| Formula | Space group | Case | Functional | Remark | Result |
|---|---|---|---|---|---|
| HF-induced splitting of Ti(OH)F$_2$-OTi(OH)$_3$ (TiO$_2$ model cluster) at its Ti–O bond under aqueous conditions | - | with 3 extra explicit water molecules and 1 M etchant, route where the new group first attaches to the metal | r2SCAN-D4/SMD//B3LYP-D4 | this method missed its lab check; the change with temperature is unreliable; rough, as its top isn't a saddle; the metal has fewer neighbors than in many solids, so may react far more easily than its film; the metal may hold too few waters; ωB97M-V's barriers on metals are below measured ones; forms with a further bridge, which can be much lower, were left out | per-bond log10 TST rate (rate in s⁻¹) for 1 M etchant at T = 80 °C 1.9 |
| an extra La atom in amorphous Ta3N5 | - | charge +3, mean over cells' lowest sites | r2SCAN | a learned potential made the glass | net Bader charge of La 2.05 e; total magnetic moment 0.0 Bohr magnetons |
| wurtzite GaN | P63mc | Be on Ga's site next to P on N's site, charge 0, spin 1/2, about Cs symmetry, nucleus: Ga with 3 N at 1.92 to 1.93 Å and 1 P at 2.25 Å, 2.25 Å from the atom with the most spin | HSE06 | the isotropic part lacks core polarization | A$_{iso}$(⁶⁹Ga) -41.7 MHz; ⁶⁹Ga anisotropic hyperfine parameter b (A∥ = a + 2b) 4.24 MHz |
| indium zinc oxide (amorphous, 2 In per 1 Zn) | - | In atom (bonded to 5 O; 1.95 Å from the defect) at an O vacancy (charge +2; the missing O was bonded to 3 In; nearest metals In at 1.9 Å, In at 2.2 Å, In at 2.5 Å, In at 3.0 Å and In at 3.2 Å) | r2SCAN | such values missed their lab check, which had only other elements; a learned potential made the glass | ¹¹⁵In nuclear quadrupole coupling constant (C_Q) 212 MHz; asymmetry parameter of the nuclear quadrupole interaction 0.20 |
| F-terminated Si(100)-(2×1) (one F per dimer atom) | - | C atom (in C2H5; bonded to 3 H and C) of reacted AlEt3 (split into C4H10AlF (with F from the slab, on F) and C2H5 (on Si)), adsorbate coverage of 0.85 per nm² | PBEsol ΔSCF on r2SCAN+rVV10 geometries | not checked against measurements; other products may be lower | C 1s XPS chemical shift vs. C bonded to 3 H and one C in gaseous triethylaluminium -0.05 eV |
| aqueous cleavage of the Si-P bond of SiH2(OH)-PH2 (a cluster model of phosphorus-doped silicon) by HF2⁻ with NH4⁺ | - | 1 M pre-complexed etchant, +3 explicit H2O, associative route | ωB97M-V/C-PCM//B3LYP-D4 | this method missed its lab check | relative Gibbs energy of the pre-reactive complex (25 °C, separated reactants as zero) 22.1 kJ/mol; relative Gibbs free energy of TS1 (Si-F bond forming and 2 H transfers, 25 °C, separated reactants set to zero) 59.3 kJ/mol; ΔG of the adduct intermediate with respect to the separate reactants at 25 °C 39.2 kJ/mol; Gibbs energy change from the separated reactants to transition state 2 (Si–P bond scission accompanied by 2 hydrogen transfers) at 25 °C 61.9 kJ/mol; free energy of the product complex with respect to the isolated reactants at 25 °C -80.6 kJ/mol |
| conversion of the ring species cyclo[CH$_2$CH$_2$CH$_2$CH$_2$CH$_2$CH$_2$CH$_2$CH$_2$]* to cyclo[CH$_2$CH$_2$CH$_2$CH$_2$CH$_2$CH$_2$CH$_2$CH]* with release of H* onto Ir(100) | - | - | rev-vdW-DF2 | not checked against measurements | reaction energy at infinite separation of the adsorbed species -0.33 eV |
| a-Ti$_{30}$Al$_{45}$C$_{25}$ | - | liquid-quenched, without atomic vibrations | r2SCAN + Kubo-Greenwood on PBEsol geometries | this method missed its lab check on glasses; some light atoms bonded to each other; a learned potential made the glass | residual dc resistivity 186 μΩ-cm |
| rhombohedral LaAlO3 | R-3c | Fe on Al's site, net spin 4 μB at charge +1 and 5 μB at charge 0 | HISS | such values missed their lab check | vertical emission energy for radiative electron capture at charge state +1 3.59 eV; vertical optical ionization energy, hole to the valence band, initial charge state +1 2.57 eV |
| Si$_3$N$_4$ (amorphous, rearranged, with NH$_2$ and NH) | - | one impact of a neutral 35 eV Ar atom, incidence: normal, impact parameters: 1.12 Å (N, 4.2 Å deep) and 0.41 Å (Si, 5.2 Å deep), slab temperature: 0 K, depth origin: topmost host atom, positive downward | r2SCAN molecular dynamics | one trajectory, not a mean; a learned potential made the glass | slab kinetic energy at 31.5 fs 0.85 eV; slab kinetic energy at 37.6 fs 5.66 eV; slab kinetic energy at 43.1 fs 9.20 eV; slab kinetic energy at 71.3 fs 10.14 eV; slab kinetic energy at 126.8 fs 12.46 eV; slab kinetic energy at 190.9 fs 8.94 eV |
| reaction Ni(CH2CHCH2)(Cp)* + H* → Ni(Cp)* + CH3CHCH2* on Al/Ni-terminated NiAl(110) precovered with 10.7 H per nm² | - | supercell area of 0.94 nm² | optB88-vdW//rev-vdW-DF2 | the same calculation in rev-vdW-DF2 missed its lab check on clean surfaces' barriers; the path may rise further; only an estimate, as no saddle converged | transition-state energy relative to the separately adsorbed reactants 0.25 eV |
| bixbyite indium oxide | - | N–Zn defect pair (N$_{O}$–Zn$_{In}$), charge +4, C1 symmetry, local vibrational mode: the 4th highest of 4 found about its light atoms, in a phonon gap | r2SCAN | its lab check passed, but had no case like this; the defect has a further local mode, which wasn't calculated | ν$_{harm}$(¹⁵N) − ν$_{harm}$(¹⁴N) for isotopic substitution of the defect N -1.2 1/cm |
| α-cristobalite SiO$_2$(101) with OSiMe3 and OH coverages of 2.4 and 2.4 nm⁻² | - | surface C atom (bonded to 3 H, and to S of the adsorbate; 0.8 Å below the adsorbate-free surface's top heavy atom) beside reacted SO2 (turned into CH3O2S (with CH3 from the slab, on Si)), adsorbate coverage of 0.61 per nm² | PBEsol ΔSCF on r2SCAN+rVV10 geometries | its lab check passed, but had no case like this; one of several forms of this termination; other products may be lower | binding energy E$_b$ of the carbon 1s level with respect to the vacuum level of the surface without adsorbates (calibrated to one measured line) 289.63 eV |
| gallium zinc oxide (amorphous, 1 Ga per 1 Zn) | - | H atom (of a hydroxyl; nearest O at 0.976 and 2.13 Å; its O has Ga at 1.95 Å (which has 5 O), Zn at 2.07 Å (5 O)) at an O vacancy holding two H (charge +2; as one H on metal and a hydroxyl; the missing O was bonded to 2 Ga and 1 Zn; nearest metals Ga at 1.5 Å, Zn at 2.4 Å, Ga at 2.5 Å, Zn at 3.1 Å and Zn at 3.3 Å) | r2SCAN | such values missed their lab check, which had only other elements; a learned potential made the glass | ²H C_Q 0.266 MHz; asymmetry parameter of the nuclear quadrupole interaction 0.07 |
| IGZO | P2/m, No. 10 | Tc-on-Ga substitution, Ga and Zn ordered in rows, charge 0, spin 2, about Cs symmetry, nucleus: Zn with 4 O at 1.97 to 2.03 Å, 3.14 Å from the atom with the most spin, mean of 2 alike | r2SCAN on HSE06 geometries | - | quadrupole coupling constant of ⁶⁷Zn 9.88 MHz; spin density integrated over the atom's Voronoi cell 0.005 electrons |
| β-gallium oxide | - | Hf–O defect pair (Hf$_{Ga}$–O$_{i}$), charge 0, spin 1/2, on the Ga site with 6 O at a mean 2.00 Å, about C1 symmetry, nucleus: Hf with 7 O at 2.04 to 2.22 Å, part of the defect, 2.08 Å from the atom with the most spin | HSE06 | this charge is never the stable one; the isotropic part lacks core polarization | Hf-177 isotropic HFCC -28.2 MHz; ¹⁷⁷Hf dipolar HFC A$_{dip}$ (A∥ = A$_{iso}$ + 2A_dip) -0.74 MHz |